Q: What does DFT-PBEsol give for Hf2N2S (Immm)?
A: The formation energy is -1.8 eV/atom.

Q: What does MS2 give for In3PAsSb (P3m1) (remark: doubtful: it includes the strain energy of another functional's geometry)?
A: The formation energy is -0.2 eV/atom.

Task: estimate the MACE-MPA-0 (machine-learned potential) result for GaAlO3 (R32).
Answer: formation energy -2.6 eV/atom

Task: estimate the MACE-MPA-0 (machine-learned potential) result for PbTi2SnS6 (P4/mmm).
Answer: formation energy -0.7 eV/atom

Q: What does SevenNet-l3i5 (machine-learned potential) give for LaGa3B4O12 (R32)?
A: The formation energy is -2.4 eV/atom.

Task: estimate the DFT (r2SCAN) result for In4AlAs5 (R3m).
Answer: formation energy -0.4 eV/atom

Q: What does PBE+U give for CoZnCrO4 (Imma)?
A: The formation energy is -1.9 eV/atom.

Q: What does PET-MAD-S 1.6 (machine-learned potential) give for Li2BiAsF12 (P-1)?
A: The formation energy is -2.5 eV/atom.